ωB97X-D3(BJ) predicts that gaseous Ag(allyl)⁻ (doublet, anion of: (allyl)silver) has a Hirshfeld charge on the Ag atom of -0.41 e, a Hirshfeld charge on the allyl ligand of -0.59 e, a Hirshfeld spin population on the Ag atom of 0.84 and a Hirshfeld spin population on the allyl ligand of 0.16.
ωB97X-D3(BJ) gives gaseous Ag(CO) (name: carbonylsilver) a Hirshfeld charge on the Ag atom of 0.02 e, a Hirshfeld charge on the carbonyl ligand of -0.02 e, a Hirshfeld spin population on the Ag atom of 0.89 and a Hirshfeld spin population on the carbonyl ligand of 0.11.